Formula	Symmetry	System	Functional	Remark	Result
monoclinic gallium vanadium oxide Ga4VO8	C2/m, monoclinic	-	r2SCAN50	-	calculated HOMO-LUMO gap 7.577 eV; largest atomic spin magnetic moment 0.886 μB
LiNbO3-type magnesium metatitanate	R3c, rhombohedral	In_Mg defect, 1 of 8 replaced	DD-r2SCANH	-	calculated HOMO-LUMO gap 0.000 eV; total magnetization of the cell 1 μB; largest atomic spin magnetic moment 0.159 μB
In4GaAl3Sb8	P1	neutral Sb vacancy (site 5 of 8), 32-atom cell	hybrid DFT (HSE06)	-	calculated HOMO-LUMO gap 0.000 eV
triclinic calcium copper tungsten oxide CaCuW2O8	P-1, triclinic	-	HSEsol	-	calculated HOMO-LUMO gap 2.972 eV; largest atomic spin magnetic moment 0.756 μB
In4NP2As	P1	Fe substituting for In (site 3 of 4), 1 in 16	DFT (PBEsol)	doubtful: the moment doesn't fit the electron count, so bands are partly filled on this k-mesh	calculated HOMO-LUMO gap 0.000 eV
tetragonal PbSe2 (lead diselenide)	I4/mcm, tetragonal	Bi_Pb defect, 1 of 8 replaced	hybrid DFT (HSE06)	-	calculated HOMO-LUMO gap 0.000 eV
trigonal InSb (indium(III) antimonide)	P3m1, trigonal	Te_In defect, 1 of 18 replaced	DFT (LDA)	-	calculated HOMO-LUMO gap 0.000 eV
triclinic ordered NbAs0.125P0.875	P1, triclinic	-	N12	-	calculated HOMO-LUMO gap 0.000 eV
monoclinic Sn3GeSi2	Cm, monoclinic	As_Sn defect (site 2 of 6), 1 of 18 replaced	DFT (r2SCAN)	-	calculated HOMO-LUMO gap 0.000 eV
Ga6AlAs6Sb	R3m	-	OFR2	-	calculated HOMO-LUMO gap 0.000 eV
vanadium manganese telluride VMn3Te8	-	neutral vanadium-on-Te antisite defect (next to 3 Mn) in a sheet, periodic cell with 36 atoms	hybrid DFT (HSE06)	doubtful: the moment doesn't fit the electron count, so bands are partly filled on this k-mesh	calculated HOMO-LUMO gap 0.000 eV; total magnetization of the cell 37.43 μB; largest atomic spin magnetic moment 4.148 μB
tetragonal TaP (tantalum phosphide)	I41md, tetragonal	Zr_Ta defect, 1 of 18 replaced	SOGGA	-	calculated HOMO-LUMO gap 0.000 eV
stannite Cu2CdSnTe4	-	Hg_Cu defect, 1 of 8 replaced	SG4	-	calculated HOMO-LUMO gap 0.000 eV
rhombohedral ordered Sn0.2Si0.8C	R3m, rhombohedral	P_Si defect (site 1 of 4), dopant: P, 25%	DFT (r2SCAN)	-	calculated HOMO-LUMO gap 0.000 eV; calculated maximum gap around the Fermi energy 0.210 eV
monoclinic ordered Cd0.6Hg0.4Te	Cm, monoclinic	-	BLYP+D3(BJ)	-	calculated HOMO-LUMO gap 0.081 eV
monoclinic SrRuP2O8	C2/m, monoclinic	-	SCAN0	-	calculated HOMO-LUMO gap 3.316 eV; largest atomic spin magnetic moment 1.609 μB
Sn7Si5	Pm	Mn substituting for Si (site 4 of 5), 1 in 10	r2SCAN0	doubtful: the moment doesn't fit the electron count, so bands are partly filled on this k-mesh	calculated HOMO-LUMO gap 0.000 eV; total magnetization of the cell 3.75 μB; largest atomic spin magnetic moment 4.330 μB
In3Ga2N5	Cm	neutral N interstitial, 30-atom cell	DFT (LDA)	doubtful: the moment doesn't fit the electron count, so bands are partly filled on this k-mesh	calculated HOMO-LUMO gap 0.000 eV
stannite-type CZTSe	-	C_Se defect, 1 of 16 replaced	vdW-DF-cx	-	calculated HOMO-LUMO gap 0.000 eV
cubic sodium lead iridium hydride NaPbIrH6	F-43m, cubic	Ni_Ir defect, 1 of 4 replaced	B3PW91	-	calculated HOMO-LUMO gap 0.000 eV
InSiTe3	P-31m	Al substituting for In, 1 in 6	rVV10	-	calculated HOMO-LUMO gap 0.174 eV
monoclinic InB5N4As2	Cm, monoclinic	neutral Vac_B defect (site 2 of 5), periodic cell with 36 atoms	hybrid DFT (HSE06)	-	calculated HOMO-LUMO gap 0.000 eV
KCuTe	P63/mmc	neutral Cu vacancy, 24-atom cell	r2SCAN+D3(BJ)-ATM	-	calculated HOMO-LUMO gap 0.000 eV
BaSi2	P4332	Se substituting for Si, 1 in 32	HLE17	-	calculated HOMO-LUMO gap 0.199 eV
monoclinic Sn3Ge5Se3Te5	Pm, monoclinic	Bi_Sn defect (site 3 of 3), 1 of 6 replaced	DFT (r2SCAN)	-	calculated HOMO-LUMO gap 0.000 eV
beta-molybdenum disilicide	-	Sc_Mo defect, 1 of 9 replaced	hybrid DFT (HSE06)	-	calculated HOMO-LUMO gap 0.000 eV
tetragonal GaAlPSb	P-4m2, tetragonal	neutral P_Ga defect, periodic cell with 32 atoms	r2SCAN+D4	-	calculated HOMO-LUMO gap 0.000 eV
monoclinic cadmium tin zinc oxide CdSnZn2O4	Pm, monoclinic	In_Cd defect, 1 of 4 replaced	HSE06+D3(BJ)	-	calculated HOMO-LUMO gap 0.000 eV
monoclinic lanthanum yttrium indium telluride LaY2In3Te6	C2/m, monoclinic	Sb_Te defect (site 2 of 2), 1 of 18 replaced	WC	-	calculated HOMO-LUMO gap 0.000 eV
triclinic In2Ga5As2Sb5	P1, triclinic	-	DFT (PBEsol)	-	calculated HOMO-LUMO gap 0.000 eV
rhombohedral InGa6P3As4	R3m, rhombohedral	Ge_Ga defect (site 1 of 6), 1 of 18 replaced	hybrid DFT (HSE06)	-	calculated HOMO-LUMO gap 0.000 eV
triclinic SrAg2SnS3Se	P1, triclinic	Sn-site vanadium, 1 of 4 replaced	PBE0-1/3	-	calculated HOMO-LUMO gap 2.035 eV; total magnetization of the cell 1 μB; largest atomic spin magnetic moment 1.033 μB